DFT results

Q: What does r²SCAN+U give for CuRuO3F (space group P-1)?
A: The formation energy is -1.19 eV per atom.

Task: estimate the r²SCAN+U+rVV10 result for Rb2MnI5 (space group I4mm).
Answer: formation energy -1.11 eV per atom

Q: What does r2SCAN give for ZnGa4 (space group Fmmm)?
A: The formation energy is 0.15 eV per atom.

Task: estimate the r²SCAN+U result for Ca2MnNbO6 (space group P21/c).
Answer: formation energy -3.01 eV per atom

Q: What does r2SCAN give for La3MgC (space group Pm-3m)?
A: The formation energy is -0.13 eV per atom.

Task: estimate the r2SCAN result for Ca12Ag6Al (space group Im-3).
Answer: formation energy -0.20 eV per atom

Task: estimate the r2SCAN result for BaCu2V2O8 (space group I-42d).
Answer: formation energy -2.21 eV per atom

Task: estimate the r2SCAN result for Sr3MgRh2O9 (space group P-3m1).
Answer: formation energy -2.09 eV per atom

Task: estimate the r2SCAN result for Sr2Ag3Au (space group Cm).
Answer: formation energy -0.43 eV per atom

Q: What does r²SCAN+rVV10 give for full-Heusler Sr2AuBi?
A: The formation energy is -0.97 eV per atom.

Q: What does r²SCAN+rVV10 give for Tl6I5F (space group C2/m)?
A: The formation energy is -0.87 eV per atom.

Q: What does r2SCAN give for ThCu5In (space group Pnma)?
A: The formation energy is -0.23 eV per atom.

Task: estimate the r²SCAN+rVV10 result for Cs2CeNdS4 (space group P-3m1).
Answer: formation energy -2.13 eV per atom

Task: estimate the r2SCAN result for W3MoAl (space group C2/m).
Answer: formation energy -0.03 eV per atom

Task: estimate the r2SCAN result for YZr5 (space group Cm).
Answer: formation energy 0.06 eV per atom

Task: estimate the r2SCAN result for La2Zn3AlGe4 (space group P-4m2).
Answer: formation energy -0.47 eV per atom

Q: What does r²SCAN+rVV10 give for Rb3LiSc2Cl9 (space group P-3m1)?
A: The formation energy is -2.38 eV per atom.

Q: What does r²SCAN+rVV10 give for TiS2I2 (space group C2/m)?
A: The formation energy is -0.88 eV per atom.

Task: estimate the r²SCAN+rVV10 result for K2NaSb (space group P63/mmc).
Answer: formation energy -0.58 eV per atom

Q: What does r2SCAN give for Ac2MgGeO6 (space group P4/mmm)?
A: The formation energy is -3.09 eV per atom.

Q: What does r2SCAN give for Bi2InO4Br (space group P4/mmm)?
A: The formation energy is -1.45 eV per atom.

Task: estimate the r²SCAN+rVV10 result for Rb4PaPu3S8 (space group R-3m).
Answer: formation energy -1.91 eV per atom

Task: estimate the r²SCAN+rVV10 result for InPa2Se6 (space group C2/m).
Answer: formation energy -1.31 eV per atom

Q: What does r2SCAN give for LaPd2Ge3 (space group I4/mmm)?
A: The formation energy is -0.69 eV per atom.

Q: What does r²SCAN+rVV10 give for NaHBrCl (space group Cm)?
A: The formation energy is -1.18 eV per atom.

Q: What does r2SCAN give for PrWN3 (space group R3c)?
A: The formation energy is -1.14 eV per atom.

Q: What does r2SCAN give for Zr2PdPt (space group Pmn21)?
A: The formation energy is -0.94 eV per atom.

Q: What does r2SCAN give for YbAlAsO (space group Pmc21)?
A: The formation energy is -1.97 eV per atom.

Q: What does r2SCAN give for BaCa6O(PO4)4 (space group R-3m)?
A: The formation energy is -3.17 eV per atom.

Q: What does r2SCAN give for CsLaO2 (space group P63/mmc)?
A: The formation energy is -2.80 eV per atom.

Task: estimate the r2SCAN result for CsPu(AsO4)2 (space group P-3).
Answer: formation energy -1.96 eV per atom

Q: What does r²SCAN+rVV10 give for Cs3Tl3GeBr8 (space group R-3m)?
A: The formation energy is -1.27 eV per atom.